Simulation summary

Ta3N2 (R-3c)
functional: DFT-LDA
enthalpy of formation: -1.28 eV atom⁻¹